Computed values

* Ga₄CuNi₂Y (112̄0) (R3̄m), 8.1 Å film: LDA (remark: doubtful) density of states within about 0.2 eV of the Fermi energy 0.455 states/eV per atom
* SnAg₅ (100) (Cmmm), 4.2 Å film: EV93 density of states within about 0.2 eV of the Fermi energy 0.376 states/eV per atom